Calculations on a neutral Cu vacancy in L11 NiCu (periodic cell with 32 atoms) with GGA-PBEsol (remark: doubtful) yield a DOS near EF (about ±0.4 eV) of 0.987 states/eV per atom.
Calculations on Sc2AlN3 (1 0 0) in Cmc2_1 (film 5.3 angstroms in thickness) with GGA-PBEsol yield an average distance from each atom to its closest neighbor of 1.966 Å, a slab thickness d between the centres of the outermost atoms of 3.390 Å and a minimum distance between any two atoms of 1.920 Å.
Calculations on a two-dimensional crystal of HfSSe in P3m1 (4L) with HSE yield a computed band-gap energy of 1.26 eV.
Calculations on ZrTaWMoAl12 in Pmm2 with MACE-MPA-0 (machine-learned potential) yield an E_form of -0.33 eV atom⁻¹.